First-principles data

| compound | system | method | minimum Be–S interatomic distance in charge state 0 [Å] | off-center distance of the Be dopant, charge state 0 [Å] | minimum Be–S interatomic distance in charge state -2 [Å] | off-center distance of the Be dopant, charge state -2 [Å] |
|---|---|---|---|---|---|---|
| 1T-hafnium(IV) sulfide | substitutional beryllium impurity at the hafnium site | r2SCAN+rVV10 | 2.09 | 0.95 | 2.05 | 1.13 |